DFT results

amorphous InGaZnO_x (In/Ga/Zn molar ratio 4/2/3), In atom (bonded to 5 O; 3.92 Å from the defect) at an O vacancy holding two H (charge 0; as two H on metals; the missing O was bonded to 3 In; nearest metals In at 1.9 Å, In at 2.2 Å, In at 2.3 Å, Zn at 2.9 Å and Zn at 3.2 Å) by HSE06 on r2SCAN geometries (remark: such values missed their lab check, which had only other elements; a learned potential made the glass) -> ¹¹⁵In C_Q -199 MHz
amorphous In-Ga-Zn oxide (In:Ga:Zn = 3:1:1), In atom (bonded to 6 O at 2.06 to 2.35 Å), defect-free, quenched sample 2 by HSE06 on r2SCAN geometries (remark: such values missed their lab check, which had only other elements; a learned potential made the glass) -> ¹¹⁵In C_Q -272 MHz
amorphous InGaZnO_x (In/Ga/Zn molar ratio 3/1/2), In atom (bonded to 5 O; 3.09 Å from the defect) at an O vacancy (charge 0; the missing O was bonded to 3 In and 1 Zn; nearest metals Zn at 1.6 Å, In at 1.9 Å, In at 2.5 Å, In at 2.9 Å and In at 3.1 Å) by HSE06 on r2SCAN geometries (remark: such values missed their lab check, which had only other elements; a learned potential made the glass; it may ionize in a larger cell) -> ¹¹⁵In C_Q 301 MHz
low-density amorphous InGaZnO4 (5.53 g/cm³), In atom (bonded to 6 O; 3.38 Å from the defect) at an O vacancy holding two H (charge 0; as two H on metals; the missing O was bonded to 1 In and 2 Ga; nearest metals Ga at 1.6 Å, In at 2.2 Å, Ga at 2.5 Å, Zn at 2.9 Å and Ga at 3.6 Å) by LAK on r2SCAN geometries (remark: such values missed their lab check, which had only other elements; a learned potential made the glass) -> ¹¹⁵In C_Q -146 MHz
amorphous InGaZnO_x (In/Ga/Zn molar ratio 10/1/1), In atom (bonded to 5 O at 2.05 to 2.23 Å), defect-free, quenched sample 2 by r2SCAN with semicore states (remark: such values missed their lab check, which had only other elements; a learned potential made the glass) -> ¹¹⁵In C_Q 297 MHz
amorphous InGaZnO_x (In/Ga/Zn molar ratio 2/2/1), In atom (bonded to 5 O and 1 H; to 5 O without the defect; 1.91 Å from the defect) at interstitial H (charge -1; as H on metal; nearest metals Ga at 1.6 Å, In at 1.9 Å, Ga at 2.7 Å, Zn at 3.1 Å and Ga at 3.2 Å) by LAK on r2SCAN geometries (remark: such values missed their lab check, which had only other elements; a learned potential made the glass; usually not the lowest form at this charge) -> ¹¹⁵In C_Q -159 MHz
amorphous InGaZnO_x (In/Ga/Zn molar ratio 4/1/1), In atom (bonded to 5 O; 3.45 Å from the defect) at an O vacancy holding one H (charge -1; as H on metal; the missing O was bonded to 4 In; nearest metals In at 1.8 Å, In at 2.0 Å, In at 2.6 Å, In at 2.8 Å and In at 3.4 Å) by r2SCAN meta-GGA (remark: such values missed their lab check, which had only other elements; a learned potential made the glass; it may ionize in a larger cell; metals trap two of the electrons, and in HSE06 such forms are almost never as stable as charge +1) -> ¹¹⁵In C_Q 285 MHz, asymmetry parameter η of the electric field gradient tensor 0.87
amorphous InGaZnO_x (In/Ga/Zn molar ratio 2/1/1), In atom (bonded to 6 O; 2.79 Å from the defect) at interstitial H (charge +1; as a hydroxyl; nearest metals In at 2.7 Å, In at 2.7 Å, In at 2.8 Å, In at 3.2 Å and Ga at 3.4 Å) by HSE06 on r2SCAN geometries (remark: such values missed their lab check, which had only other elements; a learned potential made the glass) -> ¹¹⁵In C_Q -131 MHz
amorphous InGaZnO_x (In/Ga/Zn molar ratio 1/3/2), In atom (bonded to 6 O at 2.05 to 2.39 Å), defect-free, quenched sample 2 by HSE06 on r2SCAN geometries (remark: such values missed their lab check, which had only other elements; a learned potential made the glass) -> ¹¹⁵In C_Q -315 MHz
non-crystalline In2O3, In atom (bonded to 6 O; to 5 O without the defect; 3.84 Å from the defect) at an O vacancy holding one H (charge +1; as H on metal; the missing O was bonded to 4 In; nearest metals In at 2.2 Å, In at 2.2 Å, In at 2.4 Å, In at 2.6 Å and In at 3.6 Å) by r2SCAN meta-GGA (remark: such values missed their lab check, which had only other elements; a learned potential made the glass; includes a lasting rearrangement of the glass; the sign means little, as η is near 1) -> ¹¹⁵In C_Q 258 MHz, asymmetry parameter η of the electric field gradient tensor 0.95
amorphous indium gallium oxide with an atomic In:Ga ratio of 3:1, In atom (bonded to 6 O; 2.59 Å from the defect) at interstitial H (charge -1; as a hydroxyl; nearest metals In at 2.6 Å, Ga at 2.6 Å, In at 2.8 Å, In at 2.8 Å and In at 3.1 Å) by HSE06 on r2SCAN geometries (remark: such values missed their lab check, which had only other elements; a learned potential made the glass; it may ionize in a larger cell; metals trap two of the electrons, and in HSE06 such forms are almost never as stable as charge +1; includes a lasting rearrangement of the glass) -> ¹¹⁵In C_Q -225 MHz
amorphous InGaZnO_x (In/Ga/Zn molar ratio 1/3/6), In atom (with a share of the trapped electrons; neighbours O at 2.06, 2.11 and 2.41 Å; nearest metal Zn at 2.57 Å; 2.63 Å from the defect) at interstitial H (charge -1; as a hydroxyl; nearest metals Zn at 2.4 Å, Zn at 2.4 Å, In at 2.6 Å, Zn at 2.7 Å and Zn at 2.7 Å) by LAK on r2SCAN geometries (remark: such values missed their lab check, which had only other elements; a learned potential made the glass; metals trap two of the electrons, and in HSE06 such forms are almost never as stable as charge +1) -> ¹¹⁵In C_Q 441 MHz, asymmetry parameter η of the electric field gradient tensor 0.03